DFT results

Within r²SCAN+rVV10, the reaction GeH4(g) + H* → GeH3* + H2(g) (exchange with a surface group; the molecule's Ge atom gives one of its own H atoms to the leaving group, and takes the surface's) at a surface Ge atom next to Ge on Si(001)-(2×1)-H surface (surface supercell of 2.36 nm²) is found to have a length of the newly formed Ge-Ge bond in the product of 2.41 Å and a Ge-H bond length of the newly formed bond in the product of 1.53 Å.